Computed values

| Crystal | Symmetry | System | Method | Remark | Highest optical phonon frequency at Γ [1/cm] |
|---|---|---|---|---|---|
| Li5AgS4 | C2/m | - | SevenNet-l3i5 (machine-learned potential) | without LO-TO splitting | 448 |
| monoclinic Ge3Sn3Se4Te2 | C2/m, No. 12 | - | PET-OMAD-S (machine-learned potential) | without LO-TO splitting | 149 |
| rhombohedral KPb3 | R-3m, No. 166 | - | WC | without LO-TO splitting | 141 |
| orthorhombic Fe2Co3PtNi2 | Cmmm, No. 65 | - | PET-OMat-S (machine-learned potential) | without LO-TO splitting | 261 |
| Mg5Au3 | Cmmm | - | PET-MAD-S 1.6 (machine-learned potential) | without LO-TO splitting | 345 |
| tetragonal Sc2CuO4 | I4/mmm, No. 139 | - | MACE-MPA-0 (machine-learned potential) | without LO-TO splitting | 665 |
| MgZn2SeTe2 | P3m1 | - | PET-OMat-S (machine-learned potential) | without LO-TO splitting | 297 |
| trigonal In4Al2P5As | P3m1, No. 156 | - | SevenNet-0+D3(BJ) (machine-learned potential) | without LO-TO splitting | 408 |
| tetragonal Pd4Cu3Ga | I4/mmm, No. 139 | - | PET-MAD-S 1.6 (machine-learned potential) | without LO-TO splitting | 219 |
| Ga2AlB2Sb5 | R3m | - | PET-MAD-S 1.6 (machine-learned potential) | without LO-TO splitting | 585 |
| rhombohedral V3CoNi3Si5 | R3m, No. 160 | - | MACE-MPA-0 (machine-learned potential) | without LO-TO splitting | 330 |
| tetragonal LaLu5Ru4Ni2 | I4/mmm, No. 139 | - | PET-OMat-S (machine-learned potential) | without LO-TO splitting | 167 |
| GeBi3O7 | C2221 | - | MACE-MPA-0 (machine-learned potential) | without LO-TO splitting | 605 |
| tetragonal Sc3TiPd4 | I4/mmm, No. 139 | - | PET-MAD-S 1.6 (machine-learned potential) | without LO-TO splitting | 258 |
| tetragonal Sr2Cu2MgO2Se2 | I4/mmm, No. 139 | - | MACE-MPA-0 (machine-learned potential) | without LO-TO splitting | 549 |
| orthorhombic HfMn2Ga4 | Immm, No. 71 | - | SevenNet-0 (machine-learned potential) | without LO-TO splitting | 251 |
| rhombohedral TlTaF6 | R-3m, No. 166 | - | PET-MAD-S 1.6 (machine-learned potential) | without LO-TO splitting | 682 |
| monoclinic K2SrZn2S4 | C2/m, No. 12 | - | DFT-PBEsol | without LO-TO splitting | 323 |
| C8H6O4 | P-1 | at 2 GPa | PET-OMAD-S+D3(BJ) (machine-learned potential) | without LO-TO splitting | 3154 |
| Ag2CuSn2 | C2/m | - | PET-OMat-S (machine-learned potential) | without LO-TO splitting | 141 |
| SnMgSSe | - | sheet | PET-OMat-S (machine-learned potential) | without LO-TO splitting | 426 |
| triclinic C6H5IN2 | P-1, No. 2 | - | rVV10 | without LO-TO splitting | 3142 |
| tetragonal Mn2FeRh2CoAl2 | P-4m2, No. 115 | - | PET-OMat-S (machine-learned potential) | without LO-TO splitting | 340 |
| orthorhombic CaAu2SiSe4 | I222, No. 23 | - | DFT-PBEsol | doubtful: it relaxed to a cell whose proportions differ from the given one's by over 8%; without LO-TO splitting | 407 |